Simulation summary

At the r2SCAN-D4//ωB97X-D3(BJ) level, an intermediate of the gas-phase reaction Hf(N(CH3)2)4 + cyclo[NHSiH2NHSiH2] → Hf(NHSiH2NHSiH2N(CH3)2)(N(CH3)2)3 (singlet, with both the old and the new bonds; second reactant: a molecular model of a silazane ring of two Si; surface modeled: silicon nitride) (remark: not checked against measurements; a structure keeps a stray imaginary mode) shows a ΔH_298 with respect to the isolated reactants of -72.4 kJ/mol.

According to PBE0-D3(BJ)//ωB97X-D3(BJ), the gas-phase dissociation C3F6 → CF3CCF2 + F (parent molecule: hexafluoropropene) (remark: not checked against measurements) has a bond dissociation energy at 0 K of 5.01 eV.

According to RPBE//r2SCAN+rVV10, the etch step (*O)2Si(CH3)2 + HCl(g) → (*O)SiCl(CH3)2 + *OH (HCl breaking the Si-O back bond) on amorphous SiO2 with 4.1 Si-CH3 per nm² (at the Si that starts bonded to O at 1.64, O at 1.65, C at 1.84 and C at 1.85 Å, whose 1.65 Å bond breaks, 1.45 nm² cell) (remark: not checked against measurements; one patch of a glass that a learned potential made; one site of one small amorphous model) has an adsorption energy E_ads before reaction (negative = exothermic) of -0.04 eV and a reaction energy E_rxn of product formation at the best site located, referenced to infinitely separated reactants of -1.13 eV.

At the RPBE//r2SCAN+rVV10 level, the reaction N(g) → N(surface) on initially clean Mo(100) after adsorption of 1.3 N atoms per nm² (0.79 nm^2 surface supercell) (remark: r2SCAN+rVV10 missed its lab check; r2SCAN+rVV10's magnetism here may be an artefact) shows an integral reaction energy at this coverage, averaged from zero coverage of -6.96 eV.

At the HSE06 on r2SCAN+rVV10 geometries level, Pca2₁ Hf0.5Zr0.5O2 (stress-free cell, one SQS of composition Hf16Zr16O64, uniform +P to -P reversal, polar ↔ spacer layers) (remark: not checked against measurements; may be too low, as this method's own top may lie elsewhere; another path to the same state is lower) shows a polarisation switching barrier of 50.0 meV per formula unit.

At the HSE06 ΔSCF on r2SCAN+rVV10 geometries level, a surface Hf atom (bonded to 4 O and 2 F, and to Cl of the adsorbate; 1.0 Å below the adsorbate-free surface's top heavy atom) beside intact adsorbed MoO2Cl2 on fluorinated monoclinic HfO2(001), with 7.6 bridging F per nm² (coverage 0.95 per nm²) (remark: its lab check passed, but had no case like this; one of several forms of this termination; the surface is metastable, as it has a lower form; partly dissociated, with a bond stretched by over 18%; its calibration, in a metal, may not carry over; less sure for a transition metal in a compound) shows a Hf 4f7/2 core-level binding energy (CLBE, from the surface's pre-adsorption vacuum level, aligned to one measured peak) of 23.23 eV.

According to transition-state theory on HSE06-D3(BJ)//r2SCAN+rVV10, aniline adsorbed on H–Si(110) (every top-layer Si singly H-terminated) (simulation cell cross-section 1.25 nm²) (remark: not checked against measurements) has an Arrhenius E_des for intact molecular desorption at 250 °C of 0.47 eV, a log10 of the rate coefficient for molecular desorption in s⁻¹ at 150 °C of 10.9, a log10 of the rate coefficient for molecular desorption in s⁻¹ at 250 °C of 12.0 and a log10 of the rate coefficient for molecular desorption in s⁻¹ at 350 °C of 12.7.

According to B3LYP-D4/C-PCM, the first intermediate in the aqueous cleavage of the Si-O bond of Si(OH)3-OSi(OH)3 (a cluster model of SiO2) by water (helped by NH4⁺) (3 further explicit waters, etchant at 1 mol/L, associative path; at this point: adduct) has a Si(central)–O(leaving) bond length of 1.643 Å.

According to scalar-relativistic ωB97M-V, a neutral Cr atom interacting with a neutral Rb atom in vacuum (lowest state found, E(AB) − E(A) − E(B)) (remark: not checked against measurements) has an E_int at R = 1.2 Å of 53.43 eV, an E_int at R = 1.3 Å of 35.84 eV, an E_int at R = 1.4 Å of 24.34 eV, an E_int at R = 1.5 Å of 16.71 eV, an E_int at R = 1.6 Å of 11.41 eV and an E_int at R = 1.8 Å of 5.341 eV.

According to HSE06 on r2SCAN geometries, a Ga atom (bonded to 4 O at 1.81 to 1.90 Å) in amorphous In-Ga-Zn oxide (In:Ga:Zn = 2:2:1) (defect-free, quenched sample 5) (remark: such values missed their lab check; a learned potential made the glass; the sign means little, as η is near 1) has a ⁷¹Ga C_Q of 22.4 MHz.

At the r2SCAN meta-GGA level, wurtzite-structure AlN with 8.33% of its cation sites occupied by Dy (stress-free, one Al44Dy4N48 SQS, homogeneous ferroelectric reversal along the path through the layered-hexagonal nonpolar reference) (remark: not checked against measurements) shows a polarisation switching barrier of 232.9 meV per formula unit, a relative energy of the reversed state (initial state = 0, dopants not redistributed) of 0.6 meV per formula unit and a half of the polarisation reversal 2P_s along the c-axis of 127.2 μC/cm².

According to r2SCAN meta-GGA, a Re atom occupying a W lattice site (Re_W) in 2H-tungsten diselenide (2H structure, lattice parameters fixed at measured values, net charge +1) has an average Bader charge of 6 Se atoms 2.5 Å from the defect center of -0.44 e, an average Bader charge of 6 W atoms 3.3 Å from the defect center of 1.11 e and an average Bader charge of 3 Se atoms 4.1 Å from the defect center of -0.53 e.

According to DD-RSH-CAM, an Au atom occupying an In lattice site (Au_In) in indium gallium zinc oxide in R3m (remark: spin-orbit coupling matters here, and is left out; less sure for a partly filled d or f shell; the host's gap may be too wide) has a transition level ε(+2/+1) measured from the VBM of 2.11 eV, a transition level ε(+2/+1) measured down from the CBM of 2.35 eV, a transition level ε(+1/0) measured from the VBM of 2.37 eV, a donor ionization energy (+1/0) of 2.10 eV, an acceptor ionization energy (0/-1) of 3.61 eV and a transition level ε(0/-1) measured down from the CBM of 0.86 eV.

At the r2SCAN + T-matrix and Boltzmann transport level, an O atom occupying a N lattice site (O_N) in β-silicon nitride (N site at Wyckoff 2c (3-fold axis), q = +1, without phonon–carrier scattering, defect density 1e20 cm⁻³, orientational average) (remark: this method missed its lab check on dopants that give free carriers; this method makes the pure crystal's conductivity far too high) shows a lattice thermal conductivity κL at room temperature in the mass-only approximation for defect scattering of 203 W/(m K).

At the HSE06 hybrid DFT level, Mo on In's site in bixbyite In2O3 in Ia-3 (on the In site with 6 O neighbours at a mean 2.19 Å, net spin 0 μB at charge +3 and 1 μB at charge +2) (remark: the host also self-traps holes; such values missed their lab check) shows an emission FWHM at 0 K for hole capture in charge state +2 of 0.47 eV.

At the r2SCAN meta-GGA level, (O2)_i in a-GaZnO (Ga:Zn = 1:2) (site: beside a void, form at q = 0: triplet O2, metal bonds: none on either O) (remark: a learned potential made the glass; not checked against measurements, and a related check on crystals missed; one site in one model) shows a transition level ε(0/-2) measured down from the CBM of 0.52 eV, a transition level ε(0/-1) measured down from the CBM of 0.47 eV and a transition level ε(-1/-2) measured down from the CBM of 0.57 eV.

According to r2SCAN+rVV10//rev-vdW-DF2, breakdown of Ru(CH2CHCH2)(CH2CHCH) already adsorbed on ruthenium (0001) into Ru(CH2CHCH2)* and CH2CHCH* (remark: the same calculation in rev-vdW-DF2 missed its lab check) has an ETS − EIS, with the adsorbed reactant as initial state of 0.58 eV.

According to DFT-LDA, wurtzite-structure GaN with 50% of its cation sites occupied by Er (fully relaxed, single Ga24Er24N48 SQS) (remark: the same calculation in HSE06 missed its lab check; 4f levels left out) has a computed bandgap (counting any defect levels) of 1.96 eV.

According to r2SCAN meta-GGA, oxygen vacancy in TiN(001)/m-ZrO2(010)/TiN(001) stack with 5.5 extra O atoms per nm² (3-fold Zr-coordinated site in m-ZrO2, 4.6 Å from the electrode's outermost plane at interface 1, 9.2×10¹³ cm⁻²) (remark: one site in one model; includes a wider rearrangement of the stack; not checked against measurements) has an E_f at the electrode's EF (O2 molecule reference) of 4.67 eV, an E_scav of this O onto an interior N site of the electrode, that N pushed towards or into the interface (negative = favourable) of 3.81 eV, an O scavenging energy, site to pre-existing electrode N vacancy (negative if favorable) of -0.18 eV and an E(O moved to nearer interface) − E(O at this site) of 2.74 eV.

At the r2SCAN+rVV10 level, a freestanding (11-20)-oriented α-Al2O3 (corundum structure, R-3c) film 6 cation layers thick (hkl in the 4.8 × 4.8 × 13.0 Å cell setting, 1 H2O/36 Å² adsorbed on each face) (remark: not checked against measurements) shows an average bond distance in metal layer 1 counting inward from the surface (mean of top and bottom) of 1.877 Å, an average bond distance in metal layer 2 counting inward from the surface (mean of top and bottom) of 1.897 Å and an average bond distance in metal layer 3 counting inward from the surface (mean of top and bottom) of 1.899 Å.

According to LAK on r2SCAN geometries, an O atom (bonded to 1 In and 2 Ga; 3.27 Å from the defect) at an O vacancy holding two H (charge +2; as one H on metal and a hydroxyl; the missing O was bonded to 1 In and 2 Ga; nearest metals Ga at 1.6 Å, Ga at 2.0 Å, In at 2.6 Å, Ga at 3.2 Å and Ga at 3.3 Å) in a-In–Ga–Zn–O with cation ratio In:Ga:Zn = 1:4:1 (remark: such values missed their lab check; a learned potential made the glass) has an oxygen-17 quadrupolar coupling C_Q of 4.59 MHz.

According to r2SCAN + defect scattering theory, fluorine displaced off-center from the aluminum lattice site in AlCu in C2/m (Al 4i site having Cu as its 1NN at 2.43 Å, cell setting with β = 125°) (remark: not checked against measurements) has a direction-averaged residual resistivity per atomic percent in the dilute limit of 20.9 μΩ cm per at.%, a residual resistivity increase per at.% of defects along [100], dilute limit of 26.1 μΩ cm per at.%, a Δρ0,b/c in the dilute limit of 16.6 μΩ cm per at.% and a dilute-limit defect resistivity per at.% for current along c of 19.2 μΩ cm per at.%.

At the r2SCAN-D4/SMD//B3LYP-D4 level, the aqueous cleavage of the Si-O bond of Si(CH3)2F-OSiH3 (a cluster model of a low-k organosilicate) by HF with H3O⁺ (3 further explicit waters, etchant at 1 mol/L, its parts already together, direct path with no adduct) (remark: this method missed its lab check; a lower path may exist) shows an activation free energy at 25 °C (largest rise from the reactants or any earlier minimum) of 87.3 kJ/mol and a base-10 logarithm of the per-bond Eyring rate in s⁻¹ at 25 °C and a pre-associated etchant concentration of 1 mol L⁻¹ of -2.5.

At the optB88-vdW//rev-vdW-DF2 level, (CH3)3CN adlayer on the Si-terminated TaSi2 (10-12) facet (cell cross-section 2.04 nm^2) (remark: not checked against measurements; lies above a mixture of thinner and denser layers in rev-vdW-DF2) shows an average formation energy per adsorbate at a coverage of 3.4 nm⁻², relative to gas-phase CH4, NH3 and H2 of 1.90 eV.